Crystal  Symmetry  Case  Theory  Remark  Result
GaN (gallium mononitride)  -  substitutional manganese on the gallium site adjacent to a nitrogen-site vacancy, charge +1, spin 2, about Cs symmetry, nucleus: Ga with 4 N at 1.93 to 1.95 Å, 3.23 Å from the atom with the most spin, mean of 2 alike  r²SCAN on HSE06 geometries  -  ⁶⁹Ga nuclear quadrupole coupling eQV_zz/h -3.98 MHz; spin density integrated over the atom's Voronoi cell 0.015 electrons
β-Ga2O3  C2/m  Ti on Ga's site, charge 0, spin 1/2, on the Ga site with 6 O at a mean 2.00 Å, about Cs symmetry, nucleus: Ga with 6 O at 1.93 to 2.07 Å, 3.07 Å from the atom with the most spin, mean of 2 alike  DD-PBE0 on HSE06 geometries  the sign means little, as η is near 1  ⁶⁹Ga nuclear quadrupole coupling eQV_zz/h -7.19 MHz